DFT results

Sr3ZnCoO6 in P-1 by r2SCAN+U => energy above the ground-state hull 0.0 meV atom⁻¹, density 5.66 g/cc
Fe5Rh2Pt in I4/mmm by DFT (r2SCAN) (remark: metallic, and in good metals electrons carry most of the heat) => Pugh's ductility index (B/G) 2.65, longitudinal speed of sound 5.33 km/s, S-wave velocity V_S 2.67 km/s, v_m 3.00 km/s, characteristic Debye temperature Θ 377 K, minimal lattice thermal conductivity (k_min) 1.1 W/(m·K)
Sr2ZrSe4 in Pbam by r2SCAN+rVV10 => Pugh's ductility index (B/G) 1.90, longitudinal speed of sound 4.16 km/s, S-wave velocity V_S 2.32 km/s, v_m 2.58 km/s, characteristic Debye temperature Θ 253 K, minimal lattice thermal conductivity (k_min) 0.53 W/(m·K)
CuCoIrO6 in P-1 by r2SCAN+U => V/N 10.1 Å³ per atom
Zr6N in P-31m by DFT (r2SCAN) => width of the hyperbolic frequency range 0.00 eV, average interband ε₂ between 800 and 2500 nm 43
MoSiP3O11 in R-3c by r2SCAN+U => incompressibility 46 GPa
AgAu12In6 in P-1 by DFT (r2SCAN) => Ag 4d contribution to N(E_F) in states per eV per Ag atom 0.072, Au 5d contribution to N(E_F) in states per eV per Au atom 0.086, In 5s contribution to N(E_F) in states per eV per In atom 0.16, In 5p contribution to N(E_F) in states per eV per In atom 0.36
Ag10In6Ga in P-31m by DFT (r2SCAN) => principal component of the electric field gradient at the indium site 6.33 ×10²¹ V/m², (V_xx − V_yy)/V_zz at the In site 0.18, absolute value of eQV_zz/h at the indium nucleus 118 MHz, position of the highest-frequency peak in the indium NQR spectrum 19.7 MHz, principal component of the electric field gradient at the gallium site 2.05 ×10²¹ V/m², (V_xx − V_yy)/V_zz at the Ga site 0.00